{"compound": "dissociation of adsorbed BH2Cl into adsorbed BHCl and H on Mo(110)", "method": "RPBE//rev-vdW-DF2", "remark": "not checked against measurements", "ΔE of reaction with adsorbates at infinite separation [eV]": -0.05}
{"compound": "bare Ru(0001)", "system": "reaction Ru(chd)(CO)3 → Ru(chd)(CO)2* + CO* (Ru(chd)(CO)3 = tricarbonyl(1,3-cyclohexadiene)ruthenium) at a full inhibitor layer of ethanol (bound by EtOH → C2H5O* + ½ H2; 5.7 per nm²), 1.57 nm² cell", "method": "r2SCAN+rVV10", "remark": "not checked against measurements; a spectator ligand has slipped on or left its metal; the inhibitors move aside, over an unknown barrier", "energy change of reaction from isolated reactants to adsorbed products [eV]": -2.06}
{"compound": "the reaction Rh(CH3C(O)CHC(CH2)O)(acac)* → Rh(acac)* + CH3C(O)CHC(CH2)O* on Rh(111) precovered with 2.5 I per nm²", "system": "1.57 nm² cell, acac: acetylacetonate", "method": "rev-vdW-DF2", "remark": "this method puts whole depositions too far uphill", "ΔE of reaction with adsorbates at infinite separation [eV]": 0.49}
{"compound": "amorphous SiO2 with 4.1 Si-CH3 per nm²", "system": "etch step (*O)2Si(CH3)2 + HCl(g) → (*O)SiCl(CH3)2 + *OH (HCl breaking the Si-O back bond), at the Si that starts bonded to O at 1.64, O at 1.65, C at 1.84 and C at 1.85 Å, whose 1.65 Å bond breaks, 1.45 nm² cell", "method": "RPBE//r2SCAN+rVV10", "remark": "not checked against measurements; may include the release of crowding strain; one patch of a glass that a learned potential made; one site of one small amorphous model", "ΔE (separated reactants → product) [eV]": 0.81}
{"compound": "surface-fluorinated monoclinic HfO2(-111) (F coverage: 18.3 atoms/nm²)", "system": "ligand transfer F* + AlCl(CH3)2 → CH3* + AlFCl(CH3), which hands CH3 to a top Hf atom (originally bonded to 5 F and 3 O; already with 1 CH3 in place of as many F), 1.31 nm² cell", "method": "RPBE//r2SCAN+rVV10", "remark": "not checked against measurements; a surface atom is also pulled from its site; the starting surface has a lower form; the surface is metastable, as it has a lower form", "reaction energy from the separated reactants to the adsorbed products, before desorption [eV]": -1.01}
{"compound": "SiF2CH3* → CH3* + SiF2* on Si-terminated RhSi(011) (MnP-type, b < a < c)", "method": "RPBE//rev-vdW-DF2", "remark": "not checked against measurements", "ΔE of reaction with adsorbates at infinite separation [eV]": -0.52}
{"compound": "OH- and NH-terminated β-Si3N4(0001) (6.0 OH/nm², 6.0 NH/nm²)", "system": "reaction N-H* + Ru(EtCp)(NC4H4) → N-Ru(EtCp)* + pyrrole (Ru(EtCp)(NC4H4) = (ethylcyclopentadienyl)(pyrrolyl)ruthenium), 1.50 nm² cell", "method": "rev-vdW-DF2//r2SCAN+rVV10", "remark": "not checked against measurements; other bonds change too; the slab has a lower form", "energy change of reaction from isolated reactants to adsorbed products [eV]": 0.39, "reaction energy between isolated reactants and isolated products [eV]": 1.12, "energy required to desorb the gaseous product [eV]": 0.72}
{"compound": "CH3C(a) → CH3(a) + C(a) on the tungsten (110) surface", "method": "rev-vdW-DF2", "remark": "not checked against measurements", "ΔE of reaction with adsorbates at infinite separation [eV]": 0.04}
{"compound": "the reaction Al(CH3)BrCl* → AlBrCl* + CH3* on Al-terminated Al3Ti(110)", "method": "r2SCAN+rVV10//rev-vdW-DF2", "remark": "this method puts whole depositions too far uphill", "ΔE of reaction with adsorbates at infinite separation [eV]": 0.40}
{"compound": "the reaction Ti(CH2)(CH3)* → Ti(CH3)* + CH2* on Si-terminated C49-TiSi2(021) (axes a < c < b)", "method": "RPBE//rev-vdW-DF2", "remark": "this method puts whole depositions too far uphill", "ΔE of reaction with adsorbates at infinite separation [eV]": 0.02}
{"compound": "the reaction Ir(CH3C(O)CHC(CH2)O)(CO)2* → Ir(CO)2* + CH3C(O)CHC(CH2)O* on Al/Ir-terminated IrAl(110)", "method": "rev-vdW-DF2", "remark": "this method puts whole depositions too far uphill", "ΔE of reaction with adsorbates at infinite separation [eV]": -0.34}
{"compound": "the reaction Ti(NH)Cl3* → Ti(NH)Cl2* + Cl* on N/Ti-terminated TiN(100)", "method": "optB88-vdW//rev-vdW-DF2", "remark": "this method puts whole depositions too far uphill", "ΔE of reaction with adsorbates at infinite separation [eV]": 0.59}